compound, symmetry, case, method, remark, result
clean Mo(110), -, "surface Mo atom (bonded to H and 10 Mo, and to C and Ru of the adsorbate; 0.1 Å above the adsorbate-free surface's top heavy atom) beside intact adsorbed (benzene)(1,3-cyclohexadiene)ruthenium, 0.89 nm⁻² coverage", r2SCAN on r2SCAN+rVV10 geometries, "partly dissociated, with a bond stretched by over 18%", "Bader effective charge of molybdenum in the ground state 0.18 e; net Bader charge of the core-ionized molybdenum atom, core-hole charge included -0.26 e"
wurtzite ZnO(10-10) face after fluorination to 11.9 F atoms per nm², -, "Mo atom (bonded to 2 O and 2 Cl, and to O and F of the surface) of intact adsorbed MoO2Cl2, 0.75 nm⁻² coverage", r2SCAN on r2SCAN+rVV10 geometries, "the surface is metastable, as it has a lower form; partly dissociated, with a bond stretched by over 18%; at best metastable, as a reacted form is lower; a bond of the surface opens", Bader effective charge of molybdenum in the ground state 2.66 e
"bare diamond(100), with symmetric dimers (2×1)", -, "Mo atom (bonded to 2 O and 2 Cl, and to 2 C of the surface) of intact adsorbed MoO2Cl2, 0.99 nm⁻² coverage", r2SCAN on r2SCAN+rVV10 geometries, "partly dissociated, with a bond stretched by over 18%; less sure, as electrons probably drifted into a level that the hole pulls down", "net Bader charge of the core-ionized molybdenum atom, core-hole charge included 1.78 e; adsorbate's uptake of Bader electrons in response to core ionisation (overstates the charge transfer) 0.85"
2H-MoS2, -, "Ti substituting for Mo neighboring a vacancy on the S sublattice, 2H polytype, at the measured lattice, charge 0, atom: Mo with 5 S at 2.32 to 2.39 Å, 2.5 Å from the defect", r2SCAN, the ground state's spin is unsure, ground-state partial charge on molybdenum from Bader analysis 1.10 e; shift in the QTAIM atomic charge of Mo from its value in the defect-free crystal -0.14 e
bare GaAs(110), -, "Mo atom (bonded to 6 F, and to As of the surface) of intact adsorbed MoF6, coverage 0.74 per nm²", r2SCAN on r2SCAN+rVV10 geometries, -, Bader effective charge of molybdenum in the ground state 2.88 e
Mo atom inserted into amorphous TeO2, -, "charge state +3, averaged over cells", r2SCAN, a learned potential made the glass; a saddle is unconfirmed, atoms-in-molecules charge of Mo at the migration TS 2.46 e; total spin moment at the transition state (TS) of the hop 1 μ_B; minimum Mo–neighbour separation at the saddle point of the migration path 1.73 Å; elastic strain energy of the glass network at the migration transition state 13.94 eV
IrSi, Pnma, Mo on Si's site, r2SCAN, -, Mo Bader charge 1.21 e; μ(Mo) 0 μ_B; trace of the relaxation volume tensor 6.5 Å^3; shortest molybdenum-iridium distance 2.43 Å; shortest molybdenum-silicon distance 2.82 Å